Computed values

Formula	System	Method	Remark	Isotropic value of the ⁶⁷Zn hyperfine A tensor [MHz]	⁶⁷Zn hyperfine principal value (smallest in magnitude) [MHz]	Principal ⁶⁷Zn hyperfine coupling constant of intermediate magnitude [MHz]	Largest-magnitude principal value of the ⁶⁷Zn hyperfine tensor [MHz]
low-density a-InGaZnO4 model with ρ = 5.53 g·cm⁻³	Zn atom (neighbours O at 1.80, 1.82 and 2.12 Å; nearest metal Zn at 2.80 Å; 2.61 Å from the defect) at an O vacancy (charge +1; the missing O was bonded to 2 Ga and 2 Zn; nearest metals Zn at 1.8 Å, Ga at 2.1 Å, Ga at 2.4 Å, Zn at 2.6 Å and Ga at 3.1 Å)	LAK on r2SCAN geometries	not checked against measurements; a learned potential made the glass; the isotropic part lacks core polarization; this form is never the stable one in HSE06	-8.0	-7.4	-7.6	-9.1